{"compound": "C5H8N4O3", "space_group": "P2_1", "method": "r2SCAN+rVV10", "shear modulus of elasticity [GPa]": 6.1, "E-modulus [GPa]": 16.2, "Poisson's ratio": 0.33, "density [g cm⁻³]": 1.61, "K [GPa]": 14.6, "universal anisotropic index": 2.5}
{"compound": "C2H8CdN4O8Re2S2", "space_group": "P-1", "method": "r2SCAN+rVV10", "energy separation between the two highest valence bands [eV]": 0.10}
{"compound": "Au6Pd5Zn", "space_group": "Immm", "method": "DFT (r2SCAN)", "cell volume per atom [Å3/atom]": 16.1}
{"compound": "Cl6Na3V", "space_group": "C2", "method": "r2SCAN+U+rVV10", "magnetic moment [μB/atom]": 0.20}
{"compound": "B2Ca3Pd6Pt", "space_group": "R-3m", "method": "DFT (r2SCAN)", "shortest Pd–B distance [Å]": 2.14, "shortest Pd–Pt distance [Å]": 2.81, "shortest Ca–Pd distance [Å]": 3.11, "shortest Ca–Pt distance [Å]": 3.21}
{"compound": "Y2CuAu", "space_group": "Amm2", "method": "DFT (r2SCAN)", "plasma frequency ω_p [eV]": 3.74, "RMS Fermi velocity [×10⁵ m/s]": 4.09, "figure of merit ρ_0λ [×10⁻¹⁶ Ω m²]": 15.3, "lowest Drude plasma frequency [eV]": 3.23, "plasma frequency along the direction where it is highest [eV]": 4.18, "product of bulk resistivity and mean free path (ρ_0λ) along the optimal axis [×10⁻¹⁶ Ω m²]": 12.5}
{"compound": "C13H10ClNO2", "space_group": "P-1", "method": "r2SCAN+rVV10", "hole effective mass along a [m₀]": 1.6}
{"compound": "Ti5NbZn2", "space_group": "I4/mmm", "method": "DFT (r2SCAN)", "reflectance dip wavelength [nm]": 390, "minimum reflectance of the dip [%]": 48}